compound	space group	case	method	result
Ta<sub>5</sub>Sb<sub>4</sub>	I4/m	neutral missing tantalum atom (v<sub>Ta</sub>) (13-fold site), supercell size: 27 atoms	HSE06	density of states within about 0.4 eV of the Fermi level 0.368 states/eV per atom
Ca5As3	P63/mcm	Na substituting for Ca (14-fold site), 1 in 20	vdW-DF-cx	density of states within about 0.4 eV of the Fermi level 0.230 states/eV per atom
Cu<sub>3</sub>Ag<sub>5</sub>	Pmm2	-	PBEsol	density of states within about 0.4 eV of the Fermi level 0.277 states/eV per atom
AlAu<sub>3</sub>Y<sub>4</sub>	Pmm2	-	HISS	density of states within about 0.4 eV of the Fermi level 0.628 states/eV per atom
Ti15VMo8Co8	F-43m	-	LDA	density of states within about 0.4 eV of the Fermi level 0.905 states/eV per atom
Ru<sub>3</sub>ZrC	Pm-3m	substitutional yttrium impurity at the zirconium site (Y<sub>Zr</sub>), 1 out of 8	r2SCAN	density of states within about 0.4 eV of the Fermi level 0.321 states/eV per atom
W<sub>3</sub>NbS<sub>2</sub>Se<sub>6</sub>	Imm2	neutral missing selenium atom (v<sub>Se</sub>) (site 1 of 3), supercell size: 24 atoms	rev-vdW-DF2	density of states within about 0.4 eV of the Fermi level 0.216 states/eV per atom
GeSi<sub>5</sub>C<sub>6</sub>	Cm	substitutional aluminum impurity at the silicon site (Al<sub>Si</sub>) (site 4 of 5), 4% Al substitution	SCAN+rVV10	density of states within about 0.4 eV of the Fermi level 0.066 states/eV per atom
Ir<sub>2</sub>ErSi<sub>2</sub>	I4/mmm	substitutional rhodium impurity at the iridium site (Rh<sub>Ir</sub>), 25% Rh substitution	HSE06	density of states within about 0.4 eV of the Fermi level 0.253 states/eV per atom; spin polarisation near the Fermi level 1.51 %; net spin moment of the cell 6.007 μB; largest spin moment on one atom 3.010 μB
AlNi<sub>2</sub>O<sub>4</sub>	I4<sub>1</sub>/amd	-	r2SCAN+rVV10	density of states within about 0.4 eV of the Fermi level 0.429 states/eV per atom; spin polarisation near the Fermi level 91.78 %; largest spin moment on one atom 1.360 μB
Sn<sub>3</sub>GaCuO<sub>8</sub>	Cm	-	v2-sregTM	density of states within about 0.4 eV of the Fermi level 0.383 states/eV per atom
SnMgBaAs<sub>2</sub>	Cc	substitutional potassium impurity at the barium site (K<sub>Ba</sub>), 1 out of 6	r2SCAN	density of states within about 0.4 eV of the Fermi level 0.121 states/eV per atom
RuOs<sub>3</sub>Ta<sub>12</sub>	I4/mmm	-	PBEsol	density of states within about 0.4 eV of the Fermi level 0.511 states/eV per atom; energy of mixing from Ta3Ru and Ta3Os in the P4/mmm structure -0.779 meV/atom
Sr3Pd7In2	C2/m	neutral In vacancy, 36-atom cell	PBEsol	density of states within about 0.4 eV of the Fermi level 0.432 states/eV per atom
Au3Cd5	C2/c	Zn substituting for Cd (6-fold site), 1 in 20	HSE06	density of states within about 0.4 eV of the Fermi level 0.186 states/eV per atom
CrBa<sub>3</sub>N<sub>3</sub>	P6<sub>3</sub>/m	-	PBEsol	density of states within about 0.4 eV of the Fermi level 0.259 states/eV per atom